| Crystal | Symmetry | Case | observed | Functional | Remark | Result |
|---|---|---|---|---|---|---|
| Sr2ZnO3 | Imm2 | - | - | DFT-r2SCAN | - | electron band mass 0.41 mₑ |
| TaNb2Ge6 | C222, no. 21 | - | - | PET-OMat-S (machine-learned potential) | - | heat of formation -0.31 eV atom⁻¹ |
| B19 WIr | Pmma | -2.25% biaxial strain in the (010) plane | - | DFT-PBEsol | without LO-TO splitting | highest-frequency Γ mode without LO–TO splitting 211 cm-1 |
| SrMg6Ga2 | P4/mmm, no. 123 | - | - | DFT-r2SCAN | - | mean density of states in a window of roughly ±0.4 eV centred on EF 0.352 states/eV per atom |
| RuRhGa2 | P4/mmm, no. 123 | - | - | PET-OMat-S (machine-learned potential) | - | atomic volume 13.9 Å^3/atom |
| WAu5 | Cmmm | - | - | SCAN+rVV10 | - | mean density of states in a window of roughly ±0.2 eV centred on EF 0.661 states/eV per atom |
| FeSi-type PdAl | - | - | a = 4.867 Å (FeSi type (B20), high-temperature phase); PdAl (rhombohedral, R-3): density = 7.75 g/cm³ (298 K, X-ray density, X-ray diffraction) | DFT-PBEsol | - | ρ_calc 7.760 g/cm3; average nearest-neighbor distance ⟨dNN⟩ 2.548 Å; lattice parameter along the a axis 4.851 Å; mean distance between the aluminum site and the 13 closest atoms 2.784 Å |
| tantalum(V) oxide (Ta2O5) | Cmmm, no. 65 | (010) plane strained biaxially by +2.4% | - | DFT-PBEsol | - | strain-induced change in total energy 24.51 meV per atom; avg. in-plane stress (+ = tension) 11.43 GPa |
| BaMg3La2 | P4/mmm, no. 123 | -4.5% uniaxial strain parallel to [110] | - | AM05 | - | lowest optical-branch frequency at the BZ center (negative for an imaginary mode) 60.85 cm-1 |
| CaTiPt2Sn | I-4m2, no. 119 | - | - | DFT-r2SCAN | - | mean density of states in a window of roughly ±0.2 eV centred on EF 0.707 states/eV per atom |
| Pb3SnS4 | Amm2, no. 38 | (001) plane strained biaxially by -0.8% | - | DFT-r2SCAN | - | computed band-gap energy 0.85 eV |
| MgAg2SiSe4 | I-4, no. 82 | - | - | r2SCAN+rVV10 | - | atomic volume 24.8 Å^3/atom |
| Zn5STe4 | R3m, no. 160 | - | - | PET-MAD-S 1.6 (machine-learned potential) | - | Voigt–Reuss–Hill shear modulus 25.68 GPa; Young's modulus (Voigt–Reuss–Hill average) 65.90 GPa; second-order elastic constant C11 88.48 GPa; second-order elastic constant C12 32.80 GPa; second-order elastic constant C13 28.49 GPa; second-order elastic constant C33 99.43 GPa |
| CrB-type YCo | Cmcm, no. 63 | - | - | DFT-PBEsol | without LO-TO splitting | highest-frequency Γ mode without LO–TO splitting 260 cm-1 |
| ZrCuAg | I4mm, no. 107 | same cell size and shape as ZrPdAg | - | DFT-r2SCAN | - | average nearest-neighbor distance ⟨dNN⟩ 2.803 Å; mean distance between the copper site and the 10 closest atoms 2.874 Å |
| K4Se3S | P3m1 | - | - | PET-OMAD-S (machine-learned potential) | - | atomic volume 31.8 Å^3/atom |
| cobalt phosphoselenide (CoPSe) | P213, no. 198 | same cell size and shape as RhPSe | - | HSEsol+SOC | - | computed minimum direct band gap 1.944 eV |
| Ga2NP | P3m1, no. 156 | +2.4% biaxial strain parallel to (10-10), zero out-of-plane strain | - | PET-OMat-S (machine-learned potential) | - | strain-induced change in total energy 13.54 meV per atom; avg. in-plane stress (+ = tension) 5.316 GPa |
| IrRhPt10 | I4/mmm, no. 139 | - | - | DFT-HSE06 | - | mean density of states in a window of roughly ±0.4 eV centred on EF 1.108 states/eV per atom |
| ScGaZnO4 | R3m, no. 160 | (0001) plane strained biaxially by +1.5% | - | SevenNet-0+D3(BJ) (machine-learned potential) | - | strain-induced change in total energy 4.127 meV per atom; avg. in-plane stress (+ = tension) 3.734 GPa |
| hexagonal lanthanum(III) oxide | - | +1.5% uniaxial strain parallel to [1-100] | - | DFT-r2SCAN | - | strain averaged over the two transverse directions -0.614 % |
| W2Cu3Zn | P4/mmm, no. 123 | - | - | MS2 | - | computed band-gap energy 0.00 eV |
| zinc-blende boron phosphide | - | (110) plane strained biaxially by -1% | - | GFN1-xTB (tight binding) | - | strain-induced change in total energy 3.003 meV per atom; avg. in-plane stress (+ = tension) -4.107 GPa |
| BaLuAgSe3 | Cmcm, no. 63 | - | - | DFT-r2SCAN | - | heat of formation -1.75 eV atom⁻¹ |
| SrMg2Sn2 | I4/mmm, no. 139 | - | - | LAK | - | heat of formation -0.35 eV atom⁻¹ |
| Co4Ti3Fe | Im-3m, no. 229 | - | - | SevenNet-l3i5 (machine-learned potential) | without LO-TO splitting | highest-frequency Γ mode without LO–TO splitting 225 cm-1 |
| Ta5NbN10 | Amm2 | - | - | DFT-HSE06 | - | atomic volume 12.7 Å^3/atom |
| In4AlAs2Sb3 | Cm, no. 8 | - | - | DFT-PBEsol | - | heat of formation -0.12 eV atom⁻¹ |
| Pb4CGe3 | P-4m2 | -1.5% biaxial strain in the (001) plane | - | DFT-HSE06 | - | computed band-gap energy 0.00 eV |
| Al2Se5 | I4/m, no. 87 | - | - | AM05 | - | εs 19.6 |
| SrLaAuS3 | Cmcm, no. 63 | - | - | DFT-HSE06 | - | computed minimum direct band gap 2.529 eV |
| MgBe7S5Se3 | P3m1, no. 156 | - | - | PET-OMat-S+D3(BJ) (machine-learned potential) | - | compression modulus 85 GPa |